Calculated properties

When the Ni(Hf) defect in baddeleyite-type HfO₂ (q = -2, S = 1, approximate C1 symmetry) is calculated with HSE, the total spin population on the Hf atoms is 0.01 electrons, the total spin population on the Ni atoms is 1.77 electrons and the total spin population on the O atoms is 0.22 electrons.